Calculated properties

r²SCAN+rVV10 predicts that C20H12Cl4N2 (space group No. 14) has a number of 2p electrons per carbon atom in filled states of 2.7, a VBM-referenced center of mass of the occupied C 2p partial DOS of -5.36 eV, a number of 1s electrons per hydrogen atom in filled states of 0.7, a VBM-referenced center of mass of the occupied H 1s partial DOS of -6.31 eV, a number of 2p electrons per nitrogen atom in filled states of 3.4 and a VBM-referenced center of mass of the occupied N 2p partial DOS of -3.77 eV.
r2SCAN meta-GGA predicts that Ag2Au4Sn3 (space group No. 12) has a number of 4d electrons per silver atom in filled states of 9.8, an occupied Ag 4d band center relative to the Fermi level of -4.67 eV, a number of 5d electrons per gold atom in filled states of 9.7, an occupied Au 5d band center relative to the Fermi level of -4.71 eV, a number of 5s electrons per tin atom in filled states of 1.7 and an occupied Sn 5s band center relative to the Fermi level of -7.18 eV.
r2SCAN meta-GGA gives Cu3Ga2Ti3 (space group No. 47) a number of 4p electrons per gallium atom in filled states of 2.7 and an occupied Ga 4p band center relative to the Fermi level of -3.05 eV.
r²SCAN+rVV10 predicts that TlPb2InBr6 (space group R3) has a number of 5s electrons per indium atom in filled states of 2.0, a VBM-referenced center of mass of the occupied In 5s partial DOS of -2.10 eV, a number of 5p electrons per indium atom in filled states of 0.8, a number of 4p electrons per bromine atom in filled states of 5.4 and a VBM-referenced center of mass of the occupied Br 4p partial DOS of -2.06 eV.
r2SCAN meta-GGA gives GeMgSc (space group No. 62) a number of 3d electrons per scandium atom in filled states of 2.0, an occupied Sc 3d band center relative to the Fermi level of -1.73 eV, a number of 4s electrons per germanium atom in filled states of 1.6, an occupied Ge 4s band center relative to the Fermi level of -9.08 eV, a number of 4p electrons per germanium atom in filled states of 3.9 and an occupied Ge 4p band center relative to the Fermi level of -2.84 eV.
r2SCAN meta-GGA predicts that Co2La3Ni4 (space group No. 12) has a number of 3d electrons per nickel atom in filled states of 8.8 and an occupied Ni 3d band center relative to the Fermi level of -1.98 eV.
r2SCAN meta-GGA gives Hf2Mn2Si2C (space group C2/m) a number of 5d electrons per hafnium atom in filled states of 3.1, an occupied Hf 5d band center relative to the Fermi level of -3.09 eV, a number of 3d electrons per manganese atom in filled states of 5.9, an occupied Mn 3d band center relative to the Fermi level of -2.40 eV, a number of 3p electrons per silicon atom in filled states of 3.0 and an occupied Si 3p band center relative to the Fermi level of -3.93 eV.
r2SCAN meta-GGA gives LiSe2Tb (space group No. 166) a number of 5d electrons per terbium atom in filled states of 1.8, a number of 4p electrons per selenium atom in filled states of 4.9 and a VBM-referenced center of mass of the occupied Se 4p partial DOS of -1.87 eV.
r2SCAN meta-GGA gives YRu2AlC (space group Cmcm) a number of 4d electrons per yttrium atom in filled states of 1.9, an occupied Y 4d band center relative to the Fermi level of -2.78 eV, a number of 4d electrons per ruthenium atom in filled states of 7.3, an occupied Ru 4d band center relative to the Fermi level of -2.78 eV, a number of 3p electrons per aluminum atom in filled states of 2.1 and an occupied Al 3p band center relative to the Fermi level of -2.88 eV.
r2SCAN meta-GGA predicts that AlIrRuSc (space group No. 216) has a number of 3d electrons per scandium atom in filled states of 1.9, an occupied Sc 3d band center relative to the Fermi level of -2.48 eV, a number of 4d electrons per ruthenium atom in filled states of 7.6, an occupied Ru 4d band center relative to the Fermi level of -1.74 eV, a number of 5d electrons per iridium atom in filled states of 8.1 and an occupied Ir 5d band center relative to the Fermi level of -2.61 eV.
r²SCAN+rVV10 gives C6H8N4S (space group No. 15) a number of 3p electrons per sulfur atom in filled states of 4.5 and a VBM-referenced center of mass of the occupied S 3p partial DOS of -1.26 eV.
r2SCAN meta-GGA predicts that Au3La4Rh (space group No. 25) has a number of 5d electrons per lanthanum atom in filled states of 2.2, an occupied La 5d band center relative to the Fermi level of -2.23 eV, a number of 4f electrons per lanthanum atom in filled states of 0.2, an occupied La 4f band center relative to the Fermi level of -2.18 eV, a number of 4d electrons per rhodium atom in filled states of 8.4 and an occupied Rh 4d band center relative to the Fermi level of -2.37 eV.
r²SCAN+rVV10 gives BiCdHK2 (space group No. 11) a number of 6p electrons per bismuth atom in filled states of 4.7, a VBM-referenced center of mass of the occupied Bi 6p partial DOS of -1.24 eV, a number of 1s electrons per hydrogen atom in filled states of 1.6 and a VBM-referenced center of mass of the occupied H 1s partial DOS of -3.44 eV.
r2SCAN meta-GGA gives Y8C3As2 (space group C2/m) a number of 4d electrons per yttrium atom in filled states of 1.9, a number of 2p electrons per carbon atom in filled states of 3.4, an occupied C 2p band center relative to the Fermi level of -2.14 eV, a number of 4s electrons per arsenic atom in filled states of 1.5, an occupied As 4s band center relative to the Fermi level of -10.93 eV and a number of 4p electrons per arsenic atom in filled states of 4.0.
r2SCAN meta-GGA gives C2HgNa2O6 (space group No. 148) a number of 5d electrons per mercury atom in filled states of 9.9, a VBM-referenced center of mass of the occupied Hg 5d partial DOS of -4.85 eV, a number of 2p electrons per carbon atom in filled states of 1.4, a VBM-referenced center of mass of the occupied C 2p partial DOS of -6.20 eV, a number of 2p electrons per oxygen atom in filled states of 4.9 and a VBM-referenced center of mass of the occupied O 2p partial DOS of -3.34 eV.
r²SCAN+rVV10 predicts that AgFrS3Th (space group No. 63) has a number of 4d electrons per silver atom in filled states of 9.8, a VBM-referenced center of mass of the occupied Ag 4d partial DOS of -3.34 eV, a number of 6d electrons per thorium atom in filled states of 2.3, a number of 5f electrons per thorium atom in filled states of 0.7, a VBM-referenced center of mass of the occupied Th 5f partial DOS of -1.15 eV and a number of 3p electrons per sulfur atom in filled states of 4.8.